DFT results

## Hf2Ti4C3N3 in Cm, neutral C vacancy (next to 1 Hf and 5 Ti), 36-atom cell, μ_i = μ_i(pure element)
DFT-r2SCAN results
formation energy: 1.30 eV

## InGaAlSb2As in Pm, neutral As-on-Sb antisite (site 2 of 4), 24-atom cell, from the pure elements
DFT (LDA) results
remark: doubtful: it includes the strain energy of another functional's geometry
formation energy: -0.29 eV

## α-quartz SiO2 in P3121, neutral Cu interstitial, 27-atom cell, Si-rich
MACE-MPA-0 (machine-learned potential) results
formation energy: 2.95 eV

## B1 thallium(I) chloride, neutral Cu in an interstitial position, 32-atom simulation cell, Tl-rich chemical potentials
PET-OMat-S (machine-learned potential) results
formation energy: 1.50 eV